BiSbI6, sheet
functional: PBE
E_vac − E_VBM: 6.34 eV

Pt2Ni6GeSi3 (Pm), Al substituting for Si (site 1 of 3), 1 in 6
functional: PBEsol
unit cell dimension a: 5.244 Å
lattice constant b: 3.756 Å
c-axis length: 7.258 Å
average distance from the impurity site to the 10 nearest atoms: 2.556 Å
ΔV_atom/V_atom: 0.151 %